[PBE] tetragonal VMn₂Al intermetallic (space group P4/mmm, No. 123) (remark: doubtful: the average over energy may be far from the value at the Fermi level itself, and can even change the other way): spin polarization around the Fermi energy = -69.30 %
[LDA] NaZnHF2 (space group Pmmm): calculated band gap Eg = 2.87 eV
[PBEsol] Ge3HfO8 (space group Immm), -0.75% uniaxial strain along [010]: directional harmonic mean hole mass ⟨1/mh*⟩⁻¹ = 1.511 m₀, energy relative to the unstrained structure = 0.712 meV atom⁻¹, uniaxial normal stress (compression negative) = -2.571 GPa
[SevenNet-l3i5+D3(BJ) (machine-learned potential)] trigonal K₄SbTaO₆ (space group P3, No. 143): G_Hill = 17.17 GPa, E_VRH = 45.44 GPa, C11 = 83.97 GPa, C12 = 37.07 GPa, C13 = 5.99 GPa, C33 = 119.4 GPa